Within r2SCAN, a (101̄0)-oriented RhGe₄ surface (space group P3₁21) (8.9 Å thin film) is found to have a specific surface energy of 1.07 J/m².
Within PBEsol, the (001) surface of AuAsTe (space group C2/m) (13.1 Å film) is found to have a specific surface energy of 0.28 J/m².
Within PBEsol, the (100) surface of Mg3Rh2Zn4 (space group C2/m) (16.6 Å film) is found to have a specific surface energy of 1.55 J/m².
a (110)-oriented Ti₂NbSn surface (space group Ama2) (10.7 Å thin film) was studied in r2SCAN+D3(BJ), where its specific surface energy equals 2.18 J/m².
a (110)-oriented Heusler ScNi₂Ga surface (10.5 Å thin film) was studied in HSE06 (remark: doubtful: it includes the strain energy of another functional's geometry), where its specific surface energy equals 1.46 J/m².
Within r2SCAN, a (010)-oriented β-UCdO₄ surface (10.6 Å thin film) is found to have a specific surface energy of 0.42 J/m².
Within LDA, a (110)-oriented Ca₅Mg surface (space group P4/mmm) (5.6 Å thin film) is found to have a specific surface energy of 0.55 J/m².
Within WC, the (010) surface of Ba2Si (space group Pnma) (10.5 Å film) (remark: doubtful: it includes the strain energy of another functional's geometry) is found to have a specific surface energy of 0.62 J/m².
a (112̄0)-oriented MgHgZn₂S₄ surface (space group R3m) (9.8 Å thin film) was studied in PET-OMat-S (machine-learned potential), where its specific surface energy equals 0.30 J/m².
a (100)-oriented CdHg₂SeTe₂ surface (space group Imm2) (4.5 Å thin film) was studied in HISS+SOC (remark: doubtful: it includes the strain energy of another functional's geometry), where its specific surface energy equals 0.17 J/m².
Within PBEsol, a (101̄0)-oriented Cr₃Fe₃GeAs₂ surface (space group P6̄2m) (15.3 Å thin film) is found to have a specific surface energy of 2.12 J/m².
a (101̄0)-oriented WRh₃ surface (space group P6₃/mmc) (4.7 Å thin film) was studied in PET-OMAD-S (machine-learned potential), where its specific surface energy equals 2.53 J/m².
a (110)-oriented CaAg₂TeSe₄ surface (space group Imma) (11.3 Å thin film) was studied in PET-OMAD-S (machine-learned potential), where its specific surface energy equals 0.27 J/m².
The (100) surface of LaZn3Si (space group I4mm) (6.2 Å film) was studied in PBEsol, where its specific surface energy equals 1.32 J/m².
Within HISS, a (100)-oriented Ni₃GeSe₄ surface (space group I4̄2m) (10.7 Å thin film) (remark: doubtful: it includes the strain energy of another functional's geometry) is found to have a specific surface energy of 0.49 J/m².
a (010)-oriented Cd₂HgO₃ surface (space group Imm2) (10.8 Å thin film) was studied in HISS+SOC (remark: doubtful: it includes the strain energy of another functional's geometry), where its specific surface energy equals 0.83 J/m².
a (111)-oriented Ca₂Rh surface (space group Fm3̄m) (11.8 Å thin film) was studied in r2SCAN, where its specific surface energy equals 0.59 J/m².
Within AM05, a (110)-oriented Ti₂CoGa surface (space group P4/mmm) (3.9 Å thin film) (remark: doubtful: it includes the strain energy of another functional's geometry) is found to have a specific surface energy of 1.95 J/m².
a (110)-oriented AuCuSn₃ surface (space group P1̄) (7.6 Å thin film) was studied in vdW-DF-cx (remark: doubtful: it includes the strain energy of another functional's geometry), where its specific surface energy equals 0.76 J/m².
a (010)-oriented La₆NSe₃S₂ surface (space group C2/m) (6.1 Å thin film) was studied in r2SCAN+D4+SOC (remark: doubtful: it includes the strain energy of another functional's geometry), where its specific surface energy equals 1.04 J/m².
a (100)-oriented Rb₂MgCl₂I₂ surface (space group I4/mmm) (10.2 Å thin film) was studied in r2SCAN, where its specific surface energy equals 0.21 J/m².
a (100)-oriented Fe₂Pd₆Cu surface (space group Fmmm) (3.9 Å thin film) was studied in PBEsol, where its specific surface energy equals 1.96 J/m².
Within r2SCAN, a (110)-oriented Ti₈Ir₂Ga surface (space group C2/m) (8.2 Å thin film) is found to have a specific surface energy of 2.08 J/m².
a (100)-oriented HfCoSi surface (space group P4/nmm) (5.5 Å thin film) was studied in HISS (remark: doubtful: it includes the strain energy of another functional's geometry), where its specific surface energy equals 2.93 J/m².